We ran r²SCAN on As on O's site in monoclinic ZrO2 (space group P21/c) (on the O site with 3 Zr neighbours at a mean 2.09 Å, net spin 1 μB at charge +6 and 0 μB at charge +5, in a metastable form at charge +5) (remark: it has rearranged away from the named sites; one charge is never the lowest (negative U); an unsure charge correction; the host also self-traps holes; from an extrapolated curve; such barriers missed their lab check, and real ones can be far lower) and found that its Marcus capture barrier (hole capture at charge +5) is 0.16 eV.
We ran r²SCAN on the Sn_La defect in hexagonal lanthanum oxide (space group P-3m1, #164) (spin-polarized, total moment 1 μB at charge state -2 and 0 μB at charge state -3) (remark: one charge is never the lowest (negative U); the same atoms are lower as another defect; the host also self-traps holes; such barriers missed their lab check, and real ones can be far lower) and found that its Marcus capture barrier (hole capture at charge -3) is 2.06 eV.
We ran DD-r²SCAN on Bi_Si-Bi_Si in diamond cubic silicon (space group Fd-3m, #227) (spin-polarized, total moment 0 μB at charge state +2 and 1 μB at charge state +1) (remark: one charge is never the lowest (negative U); the pair isn't bound at some charges; other motions may carry the capture; such barriers missed their lab check, and real ones can be far lower) and found that its Marcus capture barrier (electron capture at charge +2) is 1.94 eV.
We ran DD-r²SCAN on Hg on Ti's site in rutile TiO2 (space group P42/mnm) (net spin 0 μB at charge 0 and 1 μB at charge -1, in a metastable form at charge -1) (remark: one charge is never the lowest (negative U); the carrier changes its orbital on the way; depends on the cell's size; the host also self-traps holes; from an extrapolated curve; such barriers missed their lab check, and real ones can be far lower) and found that its Marcus capture barrier (hole capture at charge -1) is 2.06 eV.